First-principles data

formula; symmetry; case; functional; remark; result; experiment
Y3O4Br; Cmcm; S_Br, 1 of 4 replaced; DFT (PBEsol); -; "net μ_spin per cell 1 μ_B; maximum site-projected spin moment 0.695 μ_B"; -
8H-zinc monosulfide; -; Mo_Zn (site 2 of 4), 1 of 24 replaced; sX-LDA; -; "calculated largest gap near EF 1.697 eV; calculated highest occupied to lowest unoccupied eigenvalue gap 1.019 eV"; undoped ZnS (8H, P63mc): band gap = 3.83 eV
Zr2PdNiCu2Ga2; P-4m2; neutral Cu vacancy (8-fold site), 32-atom cell, from the pure elements; optB88-vdW; doubtful: it includes the strain energy of another functional's geometry; formation enthalpy -0.2 eV; -
Cu3NbS3Se; R3m; neutral S vacancy, 32-atom cell; DFT (PBEsol); -; "calculated largest gap near EF 1.104 eV; calculated highest occupied to lowest unoccupied eigenvalue gap 1.104 eV"; -
RbScHgF6; P312; O_F, 2.78% O doping; DFT-LDA; -; "net μ_spin per cell 1 μ_B; maximum site-projected spin moment 0.865 μ_B"; -
Sc2InAl3N6; P-3m1; Si_Al (site 2 of 2), 1 of 12 replaced; r2SCAN+D3(BJ)-ATM; -; energy of substitution 2.3 eV; -
CaV2O5; Cmcm; -; hybrid DFT (HSE06); -; calculated electronic band gap 3.4 eV; -
YNpSb2; P4/mmm; (110) surface, 6.1 Å film; WC; -; "DOS within ~0.2 eV of EF 1.576 states/eV per atom; spin polarisation of the electronic states near the Fermi level 95.97 %; maximum site-projected spin moment 3.709 μ_B"; -
HfSn2PtSe8; -; Sb_Sn (site 2 of 2) in a sheet, 1 of 6 replaced; BEEF-vdW; -; work function 5.7 eV; -
Zr2VCo3; P6_3/mmc; -; SevenNet-l3i5 (machine-learned potential); -; volume 14 Å³/atom; -
weberite-type Ag2ZnAlF7; -; Cd_Ag (8-fold site), 1 of 8 replaced; DFT (r2SCAN); -; energy of substitution -0.4 eV; -
Y2Ni2Se; R-3m; (11-20) surface, 7.8 Å film; hybrid DFT (HSE06); -; "DOS within ~0.2 eV of EF 0.372 states/eV per atom; spin polarisation of the electronic states near the Fermi level 20.36 %; maximum site-projected spin moment 0.747 μ_B"; -
AuPO4 (gold(III) phosphate); C2/c; -; N12; doubtful: it relaxed to a cell whose proportions differ from the given one's by over 8%; me* 5.78 mₑ; -
FeCo2B; -; (010)-oriented film, ≈10 Å thick, Co → Ni substitution at the outermost Co sites; DFT (r2SCAN); -; "DOS within ~0.2 eV of EF 0.620 states/eV per atom; spin polarisation of the electronic states near the Fermi level -52.62 %; maximum site-projected spin moment 2.826 μ_B"; -
MnCoAlB2; Amm2; -; N12; doubtful: it includes the strain energy of another functional's geometry; E_f -0.6 eV/atom; -
HfVO4; Pmc21; -; PET-OMat-S (machine-learned potential); -; "GH 24.00 GPa; E_VRH 65.28 GPa; max. Γ phonon freq. (computed cell) 937.9 cm^-1; ν (Hill average) 0.360; aggregate compressional wave velocity VP 5.012 km s⁻¹; transverse elastic wave velocity in the polycrystal 2.346 km s⁻¹"; -
Sc6As5Se; C2/m; neutral Sc_i, calculated in a cell of 36 atoms; r2SCAN+rVV10; -; DOS within ~0.4 eV of EF 0.367 states/eV per atom; -
LaZrGe; I4/mmm; -; DFT-LDA; -; DOS within ~0.4 eV of EF 1.252 states/eV per atom; -
monoclinic lanthanum orthotantalate; -; Cd_La, 1 of 4 replaced; DFT-LDA; -; "calculated largest gap near EF 3.271 eV; calculated highest occupied to lowest unoccupied eigenvalue gap 0.166 eV"; -
La2Co2Si; R-3m; neutral La_i, calculated in a cell of 35 atoms; DFT (PBEsol); -; DOS within ~0.4 eV of EF 1.028 states/eV per atom; -
CoPTe; Pca2_1; -; hybrid DFT (HSE06); -; calculated minimum vertical band gap 1.283 eV; -
MnCu2Zn6; C2/m; -; DFT (r2SCAN); not the ground state; "aggregate compressional wave velocity VP 4.392 km s⁻¹; transverse elastic wave velocity in the polycrystal 2.054 km s⁻¹; ΘD (elastic) 290.1 K"; -
SrAl2O4 (strontium monoaluminate); C2; -; DFT (r2SCAN); -; incompressibility 86 GPa; -
Ag5Cu; P4/mmm; -; EAM (force field); -; wavenumber of the lowest-lying optical phonon at the Brillouin zone centre (negative if imaginary) 58.33 cm^-1; -
SrAuBi2 (100) surface; P4/nmm; 7.1 Å thick film; DFT (r2SCAN); -; surface energy γ 0.5 J/m²; -
SrY3In2; Pmc21; -; DFT (PBEsol); -; E_f -0.4 eV/atom; -
RhAuGa3 (110) surface; C2/m; 4.4 Å thick film; hybrid DFT (HSE06); -; DOS within ~0.2 eV of EF 0.290 states/eV per atom; -
BaSrScTiO6; F-43m; -; MACE-MPA-0 (machine-learned potential); -; E_f -3.1 eV/atom; -
Hf3NbN4 (11-20) surface; R-3m; 6.3 Å thick film; DFT (PBEsol); -; surface energy γ 2.9 J/m²; -
Ta3Nb3Pt2; R32; neutral Nb vacancy, 32-atom cell; DFT (r2SCAN); -; DOS within ~0.4 eV of EF 0.851 states/eV per atom; -
L10 VIr; P4/mmm; Fe substituting for Ir, 1 in 16; DFT (r2SCAN); -; energy of substitution 1.7 eV; -
pseudowollastonite-type strontium metasilicate; -; In_Sr (site 2 of 2), 1 of 6 replaced; r2SCAN+D3(BJ)-ATM; doubtful: it includes the strain energy of another functional's geometry; energy of substitution 5.9 eV; -